With HSE06, we obtain for Fe2LuSi2 in I4/mmm (remark: without LO-TO splitting) a maximum zone-center phonon frequency (no LO-TO splitting) of 462 1/cm.
With r2SCAN, we obtain for BaO6SrWZn in F-43m (remark: without LO-TO splitting) a maximum zone-center phonon frequency (no LO-TO splitting) of 841 1/cm.
With WC, we obtain for fluorite-type iron disilicide (+3.6% (001) biaxial strain, out-of-plane dimension fixed) (remark: doubtful: differences from other cells or methods may come from unequal k-meshes, smearings or other settings; without LO-TO splitting) a maximum zone-center phonon frequency (no LO-TO splitting) of 276 1/cm.
Calculations on AuCu3Zn4 in P4/mmm (sheared by +3% between the [100] and [001] axes) with r2SCAN (remark: without LO-TO splitting) yield a maximum zone-center phonon frequency (no LO-TO splitting) of 216 1/cm.
Calculations on Mg2CuInSe4 in I-42m with PBEsol (remark: without LO-TO splitting) yield a maximum zone-center phonon frequency (no LO-TO splitting) of 291 1/cm.
Calculations on BaIn2P2 in R-3m with r2SCAN (remark: without LO-TO splitting) yield a maximum zone-center phonon frequency (no LO-TO splitting) of 268 1/cm.
With PBEsol, we obtain for CuPt-ordered In0.5Al0.5P (under 3 GPa pressure) (remark: without LO-TO splitting) a maximum zone-center phonon frequency (no LO-TO splitting) of 437 1/cm.
Calculations on AlBiGaSb in Cc (sheared by +1.5% between the [001] and [010] axes) with PET-OMat-S (machine-learned potential) (remark: without LO-TO splitting) yield a maximum zone-center phonon frequency (no LO-TO splitting) of 295 1/cm.